PBE0-D3(BJ)/SMD//B3LYP-D4 with no outer waters predicts that the equilibrium [TaO(OH)4(H2O)]⁻ + C2H6O2 ⇌ [Ta(C2H4O2)(OH)4]⁻ + 2 H2O in aqueous solution (ligand, in any protonation state: ethylene glycol) (remark: not checked against measurements, and ωB97M-V/SMD's mean absolute error on binding constants is 9.3 log units) has a base-10 logarithm of the equilibrium constant at 25 °C of 4.7. ωB97M-V/C-PCM//B3LYP-D4 with no outer waters predicts that the aqueous equilibrium [MoO(OH)3(H2O)] + C6H6O2 ⇌ [MoO(C6H4O2)(OH)(H2O)] + 2 H2O (ligand, in any protonation state: catecholate) (remark: not checked against measurements, and ωB97M-V/SMD's mean absolute error on binding constants is 9.3 log units) has a base-10 logarithm of the equilibrium constant at 25 °C of 3.9. DLPNO-CCSD(T)/CBS//B3LYP-D4 plus ωB97M-V/SMD solvation with no outer waters gives the reaction [Hf(OH)4(H2O)2] + C4H6O5 ⇌ [Hf(C4H3O5)(OH)(H2O)3] + 2 H2O in aqueous solution (ligand, in any protonation state: L-malate) (remark: not checked against measurements, and ωB97M-V/SMD's mean absolute error on binding constants is 9.3 log units) a base-10 logarithm of the equilibrium constant at 25 °C of 9.9. LC-ωPBE-D3(BJ)/SMD//B3LYP-D4 with no outer waters predicts that the reaction [Mo(OH)4(H2O)2] + C2H2O4 ⇌ [Mo(C2O4)(OH)2(H2O)2] + 2 H2O in aqueous solution (ligand, in any protonation state: oxalate) (remark: not checked against measurements, and ωB97M-V/SMD's mean absolute error on binding constants is 9.3 log units) has a base-10 logarithm of the equilibrium constant at 25 °C of 15.4. ωB97M-V/SMD//B3LYP-D4 with 12 explicit outer waters gives the aqueous equilibrium [B(C2H3O2)(OH)2] + C2H4O2 ⇌ [B(C2H3O2)2(OH)(H2O)] (ligand, in any protonation state: acetate) (remark: not checked against measurements, and ωB97M-V/SMD's mean absolute error on binding constants is 2.5 log units) a base-10 logarithm of the equilibrium constant at 25 °C of 0.7 and a ΔrG° at 25 °C of -3.8 kJ mol⁻¹. PBE0-D3(BJ)/SMD//B3LYP-D4 with no outer waters gives the reaction [VO(H3SiO4)(OH)(H2O)3]⁺ + H4SiO4 ⇌ [VO(H3SiO4)2(H2O)3]⁺ + H2O in aqueous solution (ligand, in any protonation state: silicate) (remark: not checked against measurements, and ωB97M-V/SMD's mean absolute error on binding constants is 9.3 log units) a base-10 logarithm of the equilibrium constant at 25 °C of -0.2. PBE0-D3(BJ)/SMD//B3LYP-D4 with 12 explicit outer waters gives the aqueous equilibrium [Sb(OH)3] + C10H16N2O8 ⇌ [Sb(C10H13N2O8)] + 3 H2O (ligand, in any protonation state: ethylenediaminetetraacetate) (remark: not checked against measurements, and ωB97M-V/SMD's mean absolute error on binding constants is 2.5 log units) a base-10 logarithm of the equilibrium constant at 25 °C of 8.4. PBE0-D3(BJ)/SMD//B3LYP-D4 with no outer waters gives the reaction [Hf(OH)4(H2O)2] + C7H5NO4 ⇌ [Hf(C7H3NO4)(OH)2(H2O)2] + 2 H2O in aqueous solution (ligand, in any protonation state: dipicolinate) (remark: not checked against measurements, and ωB97M-V/SMD's mean absolute error on binding constants is 9.3 log units) a base-10 logarithm of the equilibrium constant at 25 °C of 18.8.